Crystal  Symmetry  Case  Theory  Result
2H-barium cobaltate  P63/mmc, no. 194  double counting: following, kelvin: 600  PBEsol+DMFT at 600 K  magnetic ions' share of the states at the poorer edge of the gap by DMFT, taken as 0 if there is no gap or a wide band sets it 0.0 %
TlHg2SbTe4  R-3m, no. 166  -  r2SCAN+rVV10  net moment 0.0 μB per atom